{"compound": "monoclinic Ga4Al3In3P4Sb6", "space_group": "Cm", "method": "HSEsol", "theoretical direct gap Eg,dir [eV]": 0.575}
{"compound": "triclinic SiH3F2NOS", "space_group": "P-1", "system": "at 0.5 gigapascals", "method": "rev-vdW-DF2", "theoretical direct gap Eg,dir [eV]": 5.677}
{"compound": "tetragonal CaPbSn2O6", "space_group": "P4/mmm", "method": "HSE06@PBE", "theoretical direct gap Eg,dir [eV]": 4.394}
{"compound": "monoclinic AuNbS3", "space_group": "P21/m", "method": "MS0", "theoretical direct gap Eg,dir [eV]": 0.443}
{"compound": "rhombohedral SnGe11Si2", "space_group": "R3m", "system": "at 6 gigapascals", "method": "GW (G₀W₀@HSE06)", "remark": "doubtful", "theoretical direct gap Eg,dir [eV]": 0.831}
{"compound": "Ba3Sn2GeF18", "space_group": "R32", "method": "GW (G₀W₀@r2SCAN)", "theoretical direct gap Eg,dir [eV]": 10.04, "median energy of optical transitions [eV]": 18.97}
{"compound": "tetragonal scheelite bismuth vanadate", "space_group": "I41/a", "system": "+1.6% (001) biaxial strain", "method": "PBEsol", "theoretical direct gap Eg,dir [eV]": 2.177}
{"compound": "monoclinic Ge7Se6Te", "space_group": "C2/m", "system": "at 1.5 gigapascals", "method": "HSE06", "theoretical direct gap Eg,dir [eV]": 0.172}